First-principles data

We ran r²SCAN molecular dynamics on the recoil ejection of SiCl2 from the surface of HCl-modified (6.9 nm⁻²) reconstructed a-Si3N4 surface with NH2 and NH (T = 0 K, supercell area 1.16 nm², one trajectory following a 28.07 eV outward normal recoil of the whole SiCl2 species, with its Si atom 4.09 Å deeper than the topmost atom and 2 Si–N bonds to the surface) (remark: a learned potential made the glass) and found that its gain in potential energy (at 7.3 fs) is 1.91 eV, its gain in potential energy (at 14.65 fs) is 4.62 eV, its gain in potential energy (at 22.08 fs) is 7.05 eV, its gain in potential energy (at 31.04 fs) is 9.43 eV, its gain in potential energy (at 40.45 fs) is 11.07 eV and its gain in potential energy (at 50.54 fs) is 12.48 eV.
When the aqueous cleavage of the Si-C bond of Si(OH)3-CH3 (a cluster model of a low-k organosilicate) by acid hydrolysis with H3O⁺ (4 further explicit waters, etchant at 1 mol/L, dissociative path) is calculated with ωB97M-V/SMD//B3LYP-D4 (remark: this method missed its lab check; a structure keeps a stray imaginary mode; probably too high, as the hydronium must stay beside the bond), the Gibbs energy of the first transition state relative to the separated reactants (Si-C breaks and H transfer, 25 °C) is 167.6 kJ/mol.
When a Br atom (in Br3Ti; bonded to Ti) of reacted TiBr4 (split into Br3Ti (on Co and Si) and Br (on Co and Si)) on bare CoSi2(111), ending in a Si-Co-Si trilayer (coverage 0.91 per nm²) is calculated with RPBE ΔSCF on r²SCAN+rVV10 geometries (remark: not checked against measurements; other products may be lower), the core-level Br 3d5/2 binding-energy shift (relative to Br bonded to Ti in gaseous TiBr4, after adding the adsorbate-free surface's work function) is -2.73 eV.
We ran DFT-r2SCAN on an In atom (bonded to 5 O; 3.27 Å from the defect) at an O vacancy (charge +2; the missing O was bonded to 1 In, 1 Ga and 1 Zn; nearest metals Zn at 1.8 Å, Ga at 2.0 Å, In at 2.6 Å, In at 3.3 Å and In at 3.4 Å) in In-Ga-Zn oxide (amorphous, 3:1:2 metal atomic ratio) (remark: not checked against measurements; a learned potential made the glass; the structure isn't a minimum in HSE06; without the cell's charged background, about 0.2 eV higher per unit of positive charge; with the core hole its sign may differ) and found that its initial-state In 1s binding-energy shift (relative to its element's mean in the defect-free film) is 0.20 eV and its initial-state In 1s binding-energy shift (relative to the same atom without the defect) is -0.05 eV.
When the gas-phase silylation IrCl3 + SiH2Cl2 → Ir(SiHCl2)Cl2 + HCl is calculated with CCSD(T)//ωB97X-D3(BJ) (remark: not checked against measurements; a large T1 diagnostic; strong spin-orbit coupling is left out; its basis overbinds saddles with such heavy atoms, so the barrier is probably too low), the transition-state enthalpy at 298 K (relative to the separated reactants, triplet path, step 1 of 2) is -83.0 kJ/mol.
We ran RPBE on Be diffusion along the Σ11 symmetric tilt grain boundary of fcc Rh with boundary plane (113) and tilt axis [1-10] (remark: the same calculation in r2SCAN missed its lab check) and found that its migration barrier of the pair of substitutional Be and a vacancy on Rh sites (along [1-10]) is 1.01 eV, its migration barrier of the pair of substitutional Be and a vacancy on Rh sites (along [33-2]) is 1.22 eV, its migration barrier of the Be interstitial or interstitialcy (along [1-10]) is 2.26 eV and its migration barrier of the Be interstitial or interstitialcy (along [33-2]) is 2.60 eV.
We ran DFT-r2SCAN on BaF2 [No. 225] (fluorite phase, (001)[110] shear deformation with the remaining strain components free to relax) (remark: not checked against measurements; approximate; only a few wavevectors were tested) and found that its true stress at the first instability (by a soft phonon) is 4.83 GPa and its engineering shear strain at the first instability is 23.3 %.
When the ligand transfer O* + CH3COCl → O-CO(CH3)* + Cl*, which hands Cl to a top Si atom (originally bonded to 4 O) on amorphous SiO2 at a free-OH density of 1.4 nm⁻² (simulation cell with a 1.45 nm² cross-section parallel to the surface) is calculated with r²SCAN+rVV10 (remark: one patch of a glass that a learned potential made; the site is in a strained three-membered ring; the surface is metastable, as it has a lower form), the Bader charge of the reacting Si atom at the transition state is 3.28 e, the Bader charge of the reacting O atom at the transition state is -1.54 e, the Bader charge of the reacting C atom at the transition state is 1.29 e and the Bader charge of the reacting Cl atom at the transition state is -0.53 e.